tetragonal Ag2MgGeTe4 (I-42m, tetragonal); r²SCAN+rVV10; vibrational free energy (50 K) 20 meV/atom; vibrational free energy (100 K) 12 meV/atom; vibrational free energy (200 K) -17 meV/atom; vibrational free energy (298 K) -58 meV/atom; vibrational free energy (600 K) -228 meV/atom; vibrational free energy (1000 K) -512 meV/atom